Calculated properties

Calculations on the reaction HCl(g) → HCl(surface, split or whole) on restructured a-InGaZnO4 with OH groups after adsorption of 3.4 HCl molecules per nm² (1.16 nm² cell) with rev-vdW-DF2//r2SCAN+rVV10 (remark: not checked against measurements; a rebuilt layer, which a real surface needn't reach; one patch of a glass that a learned potential made) yield an integral reaction energy at this coverage, averaged from zero coverage of -1.51 eV and a ΔEr averaged over the coverage interval starting at 1.7 nm⁻² and ending at this coverage of -1.31 eV.
Calculations on the reaction O-Hf(C5H5)(OH)2* + H2O → O-Hf(OH)3* + CpH (co-reactant's ligand exchange; following O-H* + HfCp(NMe2)3 → O-Hf(C5H5)(NMe2)2* + HNMe2 and then O-Hf(C5H5)(NMe2)2* + H2O → O-Hf(C5H5)(NMe2)(OH)* + HNMe2 and then O-Hf(C5H5)(NMe2)(OH)* + H2O → O-Hf(C5H5)(OH)2* + HNMe2; the grafted Hf is bonded to one O of the surface) on hydroxylated (101) surface of α-cristobalite SiO2, 4.9 OH nm⁻², all single silanols (1.63 nm² cell) with r2SCAN+rVV10 yield a d(H–C) at the TS (bond formed) of 1.35 Å, a d(Hf–O) at the TS (bond formed) of 2.08 Å, a TS bond length of the O–H bond that is cleaved of 1.31 Å, a TS bond length r(Hf–C), shortest of 5 bonds broken in the reaction of 2.58 Å, a TS bond length r(Hf–C), longest of 5 bonds broken in the reaction of 3.66 Å and a lower bound on the TS imaginary frequency of 922 cm^-1.
With scalar-relativistic r2SCAN, we obtain for the Sc–Cr pair (neutral atoms, isolated) (lowest electronic state found, the interaction energy over the bare nuclei's repulsion) (remark: not checked against measurements) an interatomic screening function at 0.2 Å separation of 0.263, an interatomic screening function at 0.25 Å separation of 0.205, an interatomic screening function at 0.3 Å separation of 0.160, an interatomic screening function at 0.35 Å separation of 0.125, an interatomic screening function at 0.4 Å separation of 0.0990 and an interatomic screening function at 0.45 Å separation of 0.0805.
With optB88-vdW//rev-vdW-DF2, we obtain for cyclo[CCCCHCHCH]_ad → CCHCHCHCC_ad on the (321) surface of Mo (remark: not checked against measurements) a reaction energy relative to isolated adsorbed species, without coadsorbate interactions of -0.93 eV.
Calculations on the gas-phase ligand exchange Ru(C2H5)Cp(CO)2 + Si2H6 → RuHCp(CO)2 + CH3CH2SiH2SiH3 with transition-state theory with Eckart tunneling on ωB97M-V//ωB97X-D3(BJ) (remark: not checked against measurements; part of the path wasn't followed, so the barrier may be higher) yield a log10 of the high-pressure-limit rate constant (cm³ molecule⁻¹ s⁻¹) at 100 °C of -39.9, a log10 of the high-pressure-limit rate constant (cm³ molecule⁻¹ s⁻¹) at 200 °C of -34.6, a log10 of the high-pressure-limit rate constant (cm³ molecule⁻¹ s⁻¹) at 300 °C of -31.2 and a log10 of the high-pressure-limit rate constant (cm³ molecule⁻¹ s⁻¹) at 400 °C of -28.7.
With LAK on r2SCAN geometries, we obtain for an H on metal at an O vacancy holding one H (charge -1; with two electrons trapped on metals) in amorphous oxide of In and Ga in the atomic ratio 1:5 (remark: such values missed their lab check, which had only other elements; a learned potential made the glass; some sites include a lasting rearrangement of the glass; most sites are probably less stable than at charge +1) a mean magnitude of the ²H quadrupolar coupling constant C_Q over 6 sites of 0.084 MHz, a lower end of the range of ²H C_Q magnitudes at 6 sites of 0.075 MHz, an upper end of the range of ²H C_Q magnitudes at 6 sites of 0.100 MHz and a site-to-site variation in the absolute ²H quadrupole coupling constant C_Q (1σ, 6 sites) of 0.010 MHz.
Calculations on [Ce(NH3)(H2O)8]³⁺ in aqueous solution (tricapped trigonal prismatic, doublet) with B3LYP-D4/C-PCM with 12 explicit outer waters yield an avg. d(Ce–NH3) of 2.685 Å, an average Ce–Ow bond distance of 2.621 Å, a no. of H-bonds donated to outer H₂O of 16 and a number of hydrogen bonds accepted from outer-sphere water molecules of 4.
With r2SCAN+rVV10, we obtain for a free-standing Hf0.5Zr0.5O2 slab (parent phase: polar orthorhombic Pca21, orientation: (100), cation layers: 6) (polar axis c, Hf and Zr in alternate planes, with 2 HCl taken up on each face per 26 Å² cell) (remark: not checked against measurements) a ⟨d_bond⟩ in cation layer 1 from the P+ face of 2.174 Å, a ⟨d_bond⟩ in cation layer 2 from the P+ face of 2.133 Å, a ⟨d_bond⟩ in cation layer 3 from the P+ face of 2.136 Å, a ⟨d_bond⟩ in cation layer 4 from the P+ face of 2.136 Å, a ⟨d_bond⟩ in cation layer 5 from the P+ face of 2.134 Å and a ⟨d_bond⟩ in cation layer 6 from the P+ face of 2.178 Å.